DFT results

With r²SCAN+rVV10, we obtain for C12H10N2S2Sn (space group P-1) an elastic constant (C44) of 5.1 GPa, an elastic constant (C55) of 6.0 GPa, an elastic constant (C66) of 5.8 GPa, an elastic constant (C14) of -1.7 GPa, an elastic constant (C15) of 0.2 GPa and an elastic constant (C16) of -1.8 GPa. Calculations on Zr2Au6Al (space group C2/m) with r²SCAN yield an elastic constant (C11) of 257 GPa, an elastic constant (C12) of 94.7 GPa, an elastic constant (C13) of 129 GPa, an elastic constant (C22) of 230 GPa, an elastic constant (C23) of 92.8 GPa and an elastic constant (C33) of 260 GPa. With r²SCAN, we obtain for TiCoSn (space group Pnma) an elastic constant (C11) of 116 GPa, an elastic constant (C12) of 85.8 GPa, an elastic constant (C13) of 88.5 GPa, an elastic constant (C22) of 193 GPa, an elastic constant (C23) of 96.3 GPa and an elastic constant (C33) of 217 GPa. With r²SCAN+rVV10, we obtain for BaAs3 (space group C2/m) an elastic constant (C11) of 80.8 GPa, an elastic constant (C12) of 27.4 GPa, an elastic constant (C13) of 31.0 GPa, an elastic constant (C22) of 80.1 GPa, an elastic constant (C23) of 22.1 GPa and an elastic constant (C33) of 64.3 GPa. Calculations on LiMoP2O7 (space group P21) with r²SCAN+U yield an elastic constant (C44) of 59.9 GPa, an elastic constant (C55) of 36.7 GPa, an elastic constant (C66) of 67.4 GPa, an elastic constant (C15) of -24.8 GPa, an elastic constant (C25) of -27.0 GPa and an elastic constant (C35) of -21.7 GPa. Calculations on HfZrNbAu (space group P4mm) with r²SCAN yield an elastic constant (C11) of 169 GPa, an elastic constant (C12) of 146 GPa, an elastic constant (C13) of 114 GPa, an elastic constant (C33) of 164 GPa, an elastic constant (C44) of 63.7 GPa and an elastic constant (C66) of 49.6 GPa. Calculations on DyMoO4F (space group P21/c) with r²SCAN yield an elastic constant (C11) of 151 GPa, an elastic constant (C12) of 69.1 GPa, an elastic constant (C13) of 64.4 GPa, an elastic constant (C22) of 148 GPa, an elastic constant (C23) of 60.0 GPa and an elastic constant (C33) of 161 GPa. Calculations on MgMn3Rh4 (space group Pmmm) with r²SCAN yield an elastic constant (C11) of 253 GPa, an elastic constant (C12) of 130 GPa, an elastic constant (C13) of 122 GPa, an elastic constant (C22) of 281 GPa, an elastic constant (C23) of 79.4 GPa and an elastic constant (C33) of 276 GPa. Calculations on ZrIr2Pt (space group P4/mmm) with r²SCAN yield an elastic constant (C11) of 451 GPa, an elastic constant (C12) of 177 GPa, an elastic constant (C13) of 200 GPa, an elastic constant (C33) of 431 GPa, an elastic constant (C44) of 198 GPa and an elastic constant (C66) of 192 GPa. With r²SCAN, we obtain for La3AuAl3 (space group C2/m) an elastic constant (C44) of 36.2 GPa, an elastic constant (C55) of 9.2 GPa, an elastic constant (C66) of 20.6 GPa, an elastic constant (C15) of -4.6 GPa, an elastic constant (C25) of -0.3 GPa and an elastic constant (C35) of -8.9 GPa. With r²SCAN, we obtain for AgRhF6 (space group P21/c) an elastic constant (C44) of 3.2 GPa, an elastic constant (C55) of 6.9 GPa, an elastic constant (C66) of 37.8 GPa, an elastic constant (C15) of -3.1 GPa, an elastic constant (C25) of -3.9 GPa and an elastic constant (C35) of 9.6 GPa. With r²SCAN+rVV10, we obtain for Ba2GeTe4 (space group Ama2) an elastic constant (C11) of 38.5 GPa, an elastic constant (C12) of 11.0 GPa, an elastic constant (C13) of 22.4 GPa, an elastic constant (C22) of 32.1 GPa, an elastic constant (C23) of 15.1 GPa and an elastic constant (C33) of 48.1 GPa.